Computed values

interstitial H near the interface of pseudomorphic Si<sub>0.5</sub>Ge<sub>0.5</sub> on Si(001) (distance from interface 1 8.1 Å into Si<sub>0.5</sub>Ge<sub>0.5</sub>, charge +1 structure bonded to 1 Ge + 1 Si, charge -1 structure bonded to 1 Si) was studied in DFT-HSE06 (remark: one site in one model; this method missed its lab check), where its (+1/-1) charge transition level above the VBM of Si<sub>0.5</sub>Ge<sub>0.5</sub> equals 0.26 eV, its E<sub>C</sub> − E<sub>t</sub> (+1/-1, Si<sub>0.5</sub>Ge<sub>0.5</sub>) equals 0.48 eV, its (+1/-1) charge transition level above the Si VBM equals 0.77 eV and its energy from the +1/-1 defect level up to the conduction band minimum of silicon equals 0.36 eV.
Within TASK, H_i near the SiO<sub>2</sub>/Si<sub>0.5</sub>Ge<sub>0.5</sub>(001) interface, Si<sub>0.5</sub>Ge<sub>0.5</sub> strained to Si (1.8 Å from interface 1 in a-SiO<sub>2</sub>, bonded to 1 Si for q = +1 and to 1 Si for q = -1) (remark: one site in one model; the same calculation in HSE06 missed its lab check) is found to have a (0/-1) charge transition level above the VBM of Si<sub>0.5</sub>Ge<sub>0.5</sub> of 0.15 eV.
an interfacial Si dangling bond with two Si and one Ge neighbours at HfO<sub>2</sub>/SiO<sub>2</sub> on Si<sub>0.5</sub>Ge<sub>0.5</sub>(001) coherently strained to Si (0.6 Å into the Si<sub>0.5</sub>Ge<sub>0.5</sub> from interface 4, lower (001) face of Si<sub>0.5</sub>Ge<sub>0.5</sub> against SiO<sub>2</sub>) was studied in DFT-r2SCAN (remark: one site in one model; the same calculation in HSE06 failed its lab check on Si and SiC), where its (0/-1) charge transition level above the VBM of Si<sub>0.5</sub>Ge<sub>0.5</sub> equals 0.09 eV.